DFT results

Crystal, Symmetry, Case, Method, Remark, Substitution energy [eV]
Ga5Al3Te3Se5, P3m1, "Bi substituting for Se (site 5 of 5), 1 in 15", HSE06+D3(BJ), doubtful: it includes the strain energy of another functional's geometry, 2.24